Calculated properties

- BaPb3S4 (P4/mmm): AM05 (remark: doubtful: the cell is unstable against strain in DFT) bulk modulus 55 GPa
- CrMoCN (P3m1): GGA-PBEsol mean density of states in a window of roughly ±0.2 eV centred on EF 0.485 states/eV per atom, ⟨vF⟩ 4.193 10⁵ m/s
- Mn2Ni5Si (Pbam): GGA-PBEsol computed Eg 0.00 eV
- CrCo5 (P4/mmm): MACE-MPA-0 (machine-learned potential) mean atomic volume 10.8 Å³/atom
- InAl5P2As4 (Cm): GW (G0W0@PBEsol) computed minimum direct band gap 2.080 eV
- SbSe2 (C2/m), -1% biaxial strain in the (001) plane: rVV10 (remark: doubtful) me* 0.26 m₀
- SiSn (P63mc): r²SCAN0 computed minimum direct band gap 1.913 eV
- Mg4CdZnS6 (P2/m), at 8 GPa: HSE computed Eg 2.58 eV
- CdS (P63mc): r²SCAN me* 0.14 m₀ [measured: CdS (wurtzite, P63mc): electron mass 0.21 m_e (300 K)]
- FePdNi (Cmcm): PET-OMat-S (machine-learned potential) (remark: without LO-TO splitting) highest-frequency Γ mode without LO–TO splitting 262 1/cm
- BaMg4GeSi2 (P4/mmm): SevenNet-0 (machine-learned potential) lowest zone-center optical phonon frequency (negative if imaginary) 54.06 1/cm
- Pd3Se4 (C2/m), -1.5% uniaxial strain along [100], other dimensions held: r²SCAN computed Eg 0.00 eV
- Fe6PbSi (R-3m): BEEF-vdW (remark: doubtful: it includes the strain energy of another functional's geometry) E_f 0.12 eV/atom
- NiPdAu7 (P-31m): LDA (remark: doubtful: it includes the strain energy of another functional's geometry) E_f 0.04 eV/atom
- ZrP2O6H2 (P-3m1): rev-vdW-DF2 computed minimum direct band gap 4.271 eV
- Pb2FeAsO6 (Fm-3m): GGA-PBEsol (remark: not the ground state) me* 0.58 m₀